Within r2SCAN+U+rVV10, RbTl2TiBr6 [P-1, No. 2] is found to have an opposite-spin valence band edge below the VBM of 0.94 eV and an energy of the other spin channel's band edge above the conduction band minimum of 0.65 eV.